DFT results

At the r²SCAN+rVV10//rev-vdW-DF2 level, the H-transfer step from adsorbed HCHO to the Rh(211) surface, HCHO* → HCO* + H* (remark: the same calculation in rev-vdW-DF2 missed its lab check; the slab's lower magnetic state isn't used) shows an E$_{TS}$ − E$_{IS}$, with the adsorbed reactant as initial state of 0.15 eV and a transition-state energy referenced to the vapor-phase reactant of -1.51 eV.
At the scalar-relativistic r²SCAN level, the Cr–Re pair (neutral atoms, isolated) (lowest state identified, negative values mean the rhenium end is negative) shows a permanent dipole moment (PDM) at R = 0.7 Å of -1.52 D, a permanent dipole moment (PDM) at R = 0.8 Å of -1.69 D, a permanent dipole moment (PDM) at R = 0.9 Å of -1.67 D, a permanent dipole moment (PDM) at R = 1 Å of -1.75 D, a permanent dipole moment (PDM) at R = 1.1 Å of -1.77 D and a permanent dipole moment (PDM) at R = 1.2 Å of -1.67 D.